{"compound": "antiperovskite Fe₄N", "method": "r²SCAN", "average Bader charge of Fe [e]": 0.39, "average Bader charge of N [e]": -1.55}
{"compound": "Li₄P₃", "space_group": "Pnma", "method": "r²SCAN", "average Bader charge of Li [e]": 0.88, "average Bader charge of P [e]": -1.17}
{"compound": "AlFeTeO₆", "space_group": "P3̄1c", "method": "r2SCAN+U", "average Bader charge of Fe [e]": 2.03, "average Bader charge of Al [e]": 2.59, "average Bader charge of Te [e]": 3.46, "average Bader charge of O [e]": -1.35}
{"compound": "Pt₂RhRu", "space_group": "Cm", "method": "r²SCAN", "average Bader charge of Ru [e]": 0.36, "average Bader charge of Rh [e]": 0.12, "average Bader charge of Pt [e]": -0.24}
{"compound": "NaSr3RuO6", "space_group": "R-3c", "method": "r²SCAN", "average Bader charge of Na [e]": 0.86, "average Bader charge of Sr [e]": 1.59, "average Bader charge of Ru [e]": 2.02, "average Bader charge of O [e]": -1.28}
{"compound": "NH4VO(PO4)·H2O", "space_group": "P21", "method": "r2SCAN+U+rVV10", "average Bader charge of N [e]": -1.19, "average Bader charge of H [e]": 0.55, "average Bader charge of V [e]": 2.16, "average Bader charge of P [e]": 3.86, "average Bader charge of O [e]": -1.36}
{"compound": "PtSi₃As₂", "space_group": "P1", "method": "r²SCAN", "average Bader charge of Pt [e]": -1.30, "average Bader charge of Si [e]": 1.07, "average Bader charge of As [e]": -0.96}
{"compound": "CaSeF₆", "space_group": "R3̄", "method": "r²SCAN", "average Bader charge of Ca [e]": 1.72, "average Bader charge of Se [e]": 2.39, "average Bader charge of F [e]": -0.69}
{"compound": "GaY₄CSb", "space_group": "Cmcm", "method": "r²SCAN", "average Bader charge of Y [e]": 1.63, "average Bader charge of Ga [e]": -2.24, "average Bader charge of C [e]": -2.29, "average Bader charge of Sb [e]": -2.01}
{"compound": "Ir₃RuCo", "space_group": "C2/m", "method": "r²SCAN", "average Bader charge of Co [e]": 0.44, "average Bader charge of Ru [e]": 0.27, "average Bader charge of Ir [e]": -0.23}
{"compound": "Zn₈Cu₂Pd", "space_group": "Imm2", "method": "r²SCAN", "average Bader charge of Pd [e]": -0.70, "average Bader charge of Cu [e]": -0.23, "average Bader charge of Zn [e]": 0.14}
{"compound": "SrBa₂S₃", "space_group": "Immm", "method": "r2SCAN+rVV10", "average Bader charge of Ba [e]": 1.45, "average Bader charge of Sr [e]": 1.54, "average Bader charge of S [e]": -1.48}
{"compound": "Ca2Pt4CuSn3", "space_group": "P-4m2", "method": "r²SCAN", "average Bader charge of Ca [e]": 1.45, "average Bader charge of Pt [e]": -1.14, "average Bader charge of Cu [e]": 0.10, "average Bader charge of Sn [e]": 0.52}
{"compound": "Tl2CoBr4", "space_group": "P21/m", "method": "r2SCAN+U+rVV10", "average Bader charge of Tl [e]": 0.71, "average Bader charge of Co [e]": 1.05, "average Bader charge of Br [e]": -0.62}
{"compound": "SnBaTeO₆", "space_group": "P3̄1c", "method": "r²SCAN", "average Bader charge of Ba [e]": 1.72, "average Bader charge of Sn [e]": 2.56, "average Bader charge of Te [e]": 3.40, "average Bader charge of O [e]": -1.28}
{"compound": "Zn₂Pd", "space_group": "C2/c", "method": "r²SCAN", "average Bader charge of Pd [e]": -0.62, "average Bader charge of Zn [e]": 0.31}